Calculated properties

crystal  symmetry  system  method  remark  result
NbMo4Pt2Al  P-4m2  -  r2SCAN  -  electronic density of states near the Fermi level (within about 0.2 eV) 0.780 states/eV per atom
YLiO2  R-3m  -  EV93  -  theoretical energy gap 4.05 eV
RbCsS  F-43m  -  LDA  -  minimum optical phonon frequency ω_min at the Γ point (imaginary modes negative) 78.41 cm-1
KInH2F4  I422  -  PET-MAD-S 1.6 (machine-learned potential)  -  minimum optical phonon frequency ω_min at the Γ point (imaginary modes negative) -48.10 cm-1
Ba2ScO3F  No. 129  -  HSEsol  -  theoretical energy gap 4.97 eV
W2NbC2Si  No. 8  -  rev-vdW-DF2  doubtful: the cell isn't fully relaxed  theoretical energy gap 0.00 eV
Cs2TiF4Cl2  No. 12  -  PBEsol  without LO-TO splitting  highest-frequency Γ mode without LO–TO splitting 585 cm-1
Rb2PdF2Br2  No. 25  -  r2SCAN+D3(BJ)  -  cell volume per atom 26.9 Å3/atom
SnMo2CGe2  No. 119  -  PBEsol  -  formation energy per atom 0.45 eV atom⁻¹
Ca2RhPdGa  No. 44  -  AM05  doubtful: it includes the strain energy of another functional's geometry  formation energy per atom -0.63 eV atom⁻¹
PdGa2  No. 225  -  PET-OMAD-S (machine-learned potential)  -  bulk modulus B 105 GPa
AgBSe2  No. 12  -  PET-OMat-S (machine-learned potential)  -  cell volume per atom 21.2 Å3/atom
Hg2Zn  No. 164  -  optB88-vdW  doubtful: it relaxed to a cell whose proportions differ from the given one's by over 8%  cell volume per atom 23.9 Å3/atom
Ag2In5Al  I4/mmm  -  r2SCAN  -  electronic density of states near the Fermi level (within about 0.2 eV) 0.440 states/eV per atom
ZrAu4Ag  C2/m  -  PBEsol  -  G_VRH 37.23 GPa; E_VRH 103.4 GPa; Poisson's ratio ν_H in the Hill approximation 0.388; polycrystalline longitudinal sound velocity 3.623 km/s; speed of sound (shear waves, polycrystal) 1.548 km/s; elastic Debye temperature θ_D 200.3 K
RbKNaP  No. 186  -  r2SCAN  -  electron band mass 0.17 m0
In2Ga2AsP3  No. 25  -  PBEsol  -  formation energy per atom -0.27 eV atom⁻¹
CuAs  No. 164  -  PET-OMat-S (machine-learned potential)  -  cell volume per atom 18.0 Å3/atom
Sc2C  No. 164  (0001)-plane biaxial strain: +0.5%  r2SCAN  -  out-of-plane strain normal to (0001) -0.095 %
Sc5YN6  No. 47  -  PBEsol  -  bulk modulus B 203 GPa
Ba4Au4BiSb3  No. 215  -  SG4  -  formation energy per atom -0.65 eV atom⁻¹
Sc2CuSn  No. 123  -  LDA  -  theoretical energy gap 0.00 eV
Sr4SSe3  No. 123  -  PET-OMAD-S (machine-learned potential)  without LO-TO splitting  highest-frequency Γ mode without LO–TO splitting 223 cm-1
Na3H2At  I4/mmm  +1% biaxial strain in the (001) plane  HSE06  -  theoretical energy gap 4.16 eV